| formula | space group | method | σ_abs/V for a small spherical nanoparticle in water at λ = 400–700 nm [μm²/μm³] | σ_abs/V for a small spherical nanoparticle in water at λ = 700–1350 nm [μm²/μm³] |
|---|---|---|---|---|
| BaMgPd intermetallic | P4/nmm, tetragonal | r2SCAN meta-GGA | 26 | 5.8 |
| Ni4Be3Si (nickel beryllium silicide) | R-3m, rhombohedral | r2SCAN meta-GGA | 28 | 5.6 |
| MgRhPdAl intermetallic | F-43m, cubic | r2SCAN meta-GGA | 24 | 6.9 |
| Y5MgRh6 intermetallic | Immm, orthorhombic | r2SCAN meta-GGA | 24 | 5.9 |